Simulation summary

At the r²SCAN+rVV10 level, initially unpassivated gold (100) surface with iodine adsorbed to an areal density of 5.9 atoms/nm² (lateral cell area of 1.34 nm²) shows a mean Bader charge (added I bonded to 2 Au) of -0.11 e and a mean I-Au bond length (added I bonded to 2 Au) of 2.735 Å. According to r²SCAN+rVV10, SnO2(110) (rutile, initially clean) + 2.3 HBr(ads) per nm² (lateral cell area of 1.29 nm²) (remark: sensitive to the slab's thickness) has a mean Bader charge (added H bonded to 1 O) of 0.62 e and a mean H-O bond length (added H bonded to 1 O) of 0.978 Å. According to r²SCAN+rVV10, α-quartz SiO2(10-10) with 7.6 vicinal silanols per nm², after replacing 2.3 OH per nm² by F (lateral cell area of 1.31 nm²) has a mean Bader charge (added F bonded to 1 Si) of -0.86 e and a mean F-Si bond length (added F bonded to 1 Si) of 1.578 Å. At the r²SCAN+rVV10 level, initially bare rutile GeO2(110), after adsorbing 8.4 HBr per nm² (1.07 nm² cell) (remark: a rebuilt layer, which a real surface needn't reach; sensitive to the slab's thickness) shows a mean Bader charge (added H bonded to 1 O) of 0.63 e and a mean H-O bond length (added H bonded to 1 O) of 0.980 Å. At the r²SCAN+rVV10 level, initially unpassivated silver (111) surface with sulfur adsorbed to an areal density of 4.6 atoms/nm² (lateral cell area of 0.86 nm²) (remark: a rebuilt layer, which a real surface needn't reach) shows a mean Bader charge (added S bonded to 4 Ag) of -0.63 e and a mean S-Ag bond length (added S bonded to 4 Ag) of 2.518 Å. At the r²SCAN+rVV10 level, initially bare monoclinic WO3(001), after adsorbing 5.5 HCl per nm² (1.08 nm² cell) shows a mean Bader charge (added H bonded to 1 O) of 0.65 e and a mean H-O bond length (added H bonded to 1 O) of 1.018 Å. According to r²SCAN+rVV10, β-Si3N4(0001) with 6.0 OH and 6.0 NH per nm², after adsorbing 1.3 HCl per nm² (1.50 nm² cell) (remark: a rebuilt layer, which a real surface needn't reach; the starting surface has a lower form) has a mean Bader charge (added Cl bonded to 1 Si) of -0.80 e and a mean Cl-Si bond length (added Cl bonded to 1 Si) of 2.052 Å. At the r²SCAN+rVV10 level, GaN(0001) with three F for every four top Ga atoms, after adsorption of 5.7 HF per nm² (lateral cell area of 1.05 nm²) (remark: a rebuilt layer, which a real surface needn't reach; the polar slab has an unscreened field) shows a mean Bader charge (added H bonded to 1 N) of 0.48 e and a mean H-N bond length (added H bonded to 1 N) of 1.022 Å. According to r²SCAN+rVV10, initially unpassivated iridium (100) surface with iodine adsorbed to an areal density of 13.6 atoms/nm² (lateral cell area of 1.18 nm²) (remark: a rebuilt layer, which a real surface needn't reach) has a mean Bader charge (added I bonded to 1 Ir) of -0.23 e and a mean I-Ir bond length (added I bonded to 1 Ir) of 2.638 Å. At the r²SCAN+rVV10 level, initially unpassivated ruthenium (10-10) surface with fluorine adsorbed to an areal density of 4.4 atoms/nm² (lateral cell area of 0.92 nm²) (remark: its electronic state is in doubt; r2SCAN+rVV10's magnetism here may be an artefact) shows a mean Bader charge (added F bonded to 2 Ru) of -0.64 e and a mean F-Ru bond length (added F bonded to 2 Ru) of 2.096 Å. According to r²SCAN+rVV10, HF/Si0.5Ge0.5(100)-p(2×2) (buckled dimers) at 6.5 HF nm⁻², from the clean surface (lateral cell area of 1.23 nm²) (remark: a rebuilt layer, which a real surface needn't reach; one random arrangement of the alloy) has a mean Bader charge (added H bonded to 1 Si) of -0.66 e and a mean H-Si bond length (added H bonded to 1 Si) of 1.486 Å. At the r²SCAN+rVV10 level, initially bare Mo(211), after adsorbing 2.1 Br per nm² (0.97 nm² cell) (remark: its electronic state is in doubt; r2SCAN+rVV10's magnetism here may be an artefact) shows a mean Bader charge (added Br bonded to 2 Mo) of -0.56 e and a mean Br-Mo bond length (added Br bonded to 2 Mo) of 2.600 Å. At the r²SCAN+rVV10 level, surface-hydroxylated bixbyite Y2O3(111) (3.1 × 10¹⁴ bridging OH/cm²) after HCl uptake of 2.1 × 10¹⁴ cm⁻² (lateral cell area of 1.94 nm²) (remark: a rebuilt layer, which a real surface needn't reach) shows a mean Bader charge (added H bonded to 1 O) of 0.56 e and a mean H-O bond length (added H bonded to 1 O) of 0.961 Å. According to r²SCAN+rVV10, initially bare Cu2O(111), after adsorbing 14.5 HCl per nm² (1.24 nm² cell) (remark: a rebuilt layer, which a real surface needn't reach) has a mean Bader charge (added Cl bonded to 2 Cu) of -0.62 e and a mean Cl-Cu bond length (added Cl bonded to 2 Cu) of 2.260 Å. According to r²SCAN+rVV10, a reorganized form of the bare monoclinic ZrO2 (001) facet after HCl adsorption to a coverage of 2.8 nm⁻² (lateral cell area of 1.07 nm²) (remark: a rebuilt layer, which a real surface needn't reach) has a mean Bader charge (added Cl bonded to 2 Zr) of -0.70 e and a mean Cl-Zr bond length (added Cl bonded to 2 Zr) of 2.639 Å. According to r²SCAN+rVV10, initially bare hexagonal La2O3(0001) after adsorption of 1.7 HBr per nm² (lateral cell area of 1.20 nm²) has a mean Bader charge (added H bonded to 1 O) of 0.56 e and a mean H-O bond length (added H bonded to 1 O) of 0.965 Å. At the r²SCAN+rVV10 level, initially unpassivated, dimerized germanium (100) in the buckled p(2×2) structure, after adsorbing 12.5 sulfur atoms per nm² (lateral cell area of 1.28 nm²) (remark: a rebuilt layer, which a real surface needn't reach) shows a mean Bader charge (added S bonded to 2 Ge) of -0.72 e and a mean S-Ge bond length (added S bonded to 2 Ge) of 2.245 Å. According to r²SCAN+rVV10, I-covered CoSi2(111), Si-Co-Si trilayer terminated (8.2 I per nm², starting from the bare surface) (lateral cell area of 1.10 nm²) has a mean Bader charge (added I bonded to 1 Co and 1 Si) of -0.35 e, a mean I-Co bond length (added I bonded to 1 Co and 1 Si) of 2.666 Å and a mean I-Si bond length (added I bonded to 1 Co and 1 Si) of 2.574 Å. According to r²SCAN+rVV10, tetragonal SrTiO3(001) in a reconstructed, hydroxylated SrO-terminated form with OH shared between two Sr and lattice OH, after Br substitution of 5.0 OH nm⁻² (lateral cell area of 1.21 nm²) (remark: a rebuilt layer, which a real surface needn't reach) has a mean Bader charge (added Br bonded to 4 Sr) of -0.79 e and a mean Br-Sr bond length (added Br bonded to 4 Sr) of 3.150 Å. At the r²SCAN+rVV10 level, initially unpassivated niobium (110) surface with sulfur adsorbed to an areal density of 3.3 atoms/nm² (lateral cell area of 0.92 nm²) shows a mean Bader charge (added S bonded to 4 Nb) of -1.08 e and a mean S-Nb bond length (added S bonded to 4 Nb) of 2.601 Å. At the r²SCAN+rVV10 level, diamond(111), with one H on each top C atom, after replacing 9.1 H per nm² by F (0.88 nm² cell) shows a mean Bader charge (added F bonded to 1 C) of -0.65 e and a mean F-C bond length (added F bonded to 1 C) of 1.395 Å.